When the (010) surface of Al3PAsSb in Cm (4.1 Å film) is calculated with DFT-r2SCAN, the theoretical bandgap is 2.11 eV.